DFT results

TiMnGe (P-62m); r²SCAN + spin-orbit coupling; Ti orbital moment for magnetization along the c axis: -0.015 μB; Mn orbital moment for magnetization along the c axis: 0.010 μB; orbital moment μ_L of Ti for spins parallel to the a axis: -0.016 μB; orbital moment μ_L of Mn for spins parallel to the a axis: 0.011 μB
Ba8RhAu2In (P2/m); r²SCAN; (V_xx − V_yy)/V_zz at the Rh site: 0.08; electric field gradient V_zz at Au: -5.17 ×10²¹ V/m²; (V_xx − V_yy)/V_zz at the Au site: 0.05; size of the Au NMR quadrupolar coupling C_Q: 68.3 MHz; highest Au NQR frequency: 34.2 MHz
Ni12IrCu3 (P4/mmm), 193Ir Mössbauer spectrum; r²SCAN; Mössbauer quadrupole splitting of iridium: -0.38 mm/s; electric field gradient V_zz at Ir: -2.47 ×10²¹ V/m²; (V_xx − V_yy)/V_zz at the Ir site: 0.00
R-3 Ba2BiSbO6(01-12) on I-42m Cu2CdGeTe4(001); r²SCAN+rVV10; work of separation per unit area: 0.75 J/m2; interfacial dipole energy: -2.06 eV
AgV2S4 (C2/m); r²SCAN; magnon stiffness: 307 meV Å²; exchange stiffness constant A_ex: 2.9 pJ/m
CuCo4GaS8 (F-43m); r²SCAN; hole-polaron mass m_pol: 4.7 mₑ
CrFeRuGa (Imm2); r²SCAN; resistivity × MFP, worst axis: 14.8 ×10⁻¹⁶ Ω m²; current spin polarization: 11 %
SrTaO2N (Cc); r²SCAN; RMS atomic displacement (O, a axis, 298 K): 0.091 angstrom; RMS atomic displacement (O, b axis, 298 K): 0.085 angstrom; r.m.s. amplitude of thermal vibration of O along the c-axis at T = 298 K: 0.098 angstrom; RMS atomic displacement (N, a axis, 298 K): 0.086 angstrom; RMS atomic displacement (N, b axis, 298 K): 0.076 angstrom; r.m.s. amplitude of thermal vibration of N along the c-axis at T = 298 K: 0.071 angstrom
Mg2Si (Fm-3m), Gd on Mg's site, in the growth that favours it most; r²SCAN with HSE06 band edges (remark: further charges may be stable); defect formation energy ΔH_D,q (q = +1, E_F = E_V): 0.62 eV; defect formation energy ΔH_D,q (q = 0, E_F = E_V): 1.17 eV
quartz (SiO2) (P3_221), O-site C complexed with Si-site Al; HSE; binding energy of the complex for (Al_Si–C_O)^• formed from Al_Si′ + C_O^•• (positive if bound): 2.97 eV
CeSnOS2 (P4/nmm); r²SCAN; mean Ce Bader volume: 17.5 Å³; mean Sn Bader volume: 19.8 Å³; mean O Bader volume: 11.5 Å³; mean S Bader volume: 27.2 Å³
Ba2Mg5Zn4 (C2/m); r²SCAN; A_U: 1.3
Fe2Pd8Sb (C2/m); r²SCAN + spin-orbit coupling; orbital magnetic moment of iron with spins along the b axis: 0.054 μB; orbital moment per Fe atom for M ∥ [−0.01 0 1]: 0.054 μB
Ba2N2F (C2/c), at 300 K; r²SCAN; cutoff frequency for 90% of the phonon heat transport in 100 nm grains: 153 cm^-1
Rb5AuF8 (I-4), 197Au Mössbauer spectrum; r²SCAN; Mössbauer quadrupole splitting of gold: -1.79 mm/s; electric field gradient V_zz at Au: -16.9 ×10²¹ V/m²; (V_xx − V_yy)/V_zz at the Au site: 0.00
LiMn3(HSeO3)6(SeO3)2 (R-3), at 300 K; r²SCAN+U; cutoff frequency for 90% of the phonon heat transport in 100 nm grains: 236 cm^-1
rhombohedral GeTe; OFR2; elastic tensor component C33: 44.2 GPa; elastic tensor component C44: 36.4 GPa; elastic tensor component C66: 41.9 GPa
LaPdPt2 (R-3m); r²SCAN; electric field gradient V_zz at Pt: -27.2 ×10²¹ V/m²; (V_xx − V_yy)/V_zz at the Pt site: 0.62
Ruddlesden-Popper Sr2HfO4 (I4/mmm), Al on Hf's site, in the growth that favours it most; r²SCAN with HSE06 band edges (remark: further charges may be stable; The perfect crystal gains by a distortion that a defect or a carrier set off in another calculation, so it is probably unstable at 0 K, and these numbers are for the undistorted form); formation energy for E_F in the middle of the band gap: -0.68 eV
glassy antimony-tellurium-selenium (12 at.% Sb, 54 at.% Te and 34 at.% Se); r²SCAN with HSE06's shift; calculated optical gap E_opt from Tauc extrapolation: 0.918 eV; n at 1550 nm: 3.811
Mo7Mn (R-3m); r²SCAN + spin-orbit coupling; magnetocrystalline anisotropy K: -0.59 MJ/m³; magneto-crystalline anisotropy energy E_MCA: -0.45 meV per magnetic atom
scheelite-type YVO4 (I4_1/a), vanadium-site Si, growth conditions most conducive to defect formation; r²SCAN with HSE06 band edges (remark: further charges may be stable); defect formation energy ΔH_D,q (q = 0, E_F = E_V): 1.57 eV; defect formation energy ΔH_D,q (q = -1, E_F = E_V): 2.86 eV
KIn2WF8 (C2/m); r²SCAN+U; mean K Bader volume: 19.6 Å³; mean In Bader volume: 24.3 Å³; mean W Bader volume: 11.2 Å³; mean F Bader volume: 15.6 Å³
YSnF7 (P21/c), electrons; HSE06 + spin-orbit coupling; absolute Seebeck coefficient S(T = 300 K) at doping level N = 1e+21 cm⁻³: -17 μV/K